DFT results

Ag4CuI5 in I-4 (element: Ag) was studied in r2SCAN+rVV10, harmonic, where its 1D u_rms(Ag) at 298 K (r2SCAN+rVV10) equals 0.266 Å. Within r2SCAN+rVV10, harmonic, Rb2AgI in P4/mmm (element: Ag) is found to have a 1D u_rms(Ag) at 298 K (r2SCAN+rVV10) of 0.251 Å.